Calculations on the reaction CNH* → NH* + C* on Rh(111) precovered with 4.0 C per nm² (1.01 nm² cell) with harmonic transition-state theory on r2SCAN+rVV10//rev-vdW-DF2 (remark: the same calculation in rev-vdW-DF2 missed its lab check on clean surfaces' barriers; the barrier may be too high, as the path starts above the reactants' lowest state; the layer rearranges into a higher form than its reference, and a lower one may exist; the slab's lower magnetic state isn't used) yield a log10(k_f/s⁻¹) at 200 °C of -8.0, a log10(k_f/s⁻¹) at 300 °C of -4.5 and a log10(k_f/s⁻¹) at 400 °C of -2.1.